Calculated properties

r2SCAN meta-GGA gives W at the fcc Cu Σ7 (321)[-111] symmetric tilt GB (one impurity atom per 0.96 nm²) (remark: not checked against measurements) a free-surface segregation energy, ΔE_seg^FS, relative to substitutional solute in bulk Cu, for the lowest-energy site on either fracture surface (negative = segregation favored) of -0.48 eV.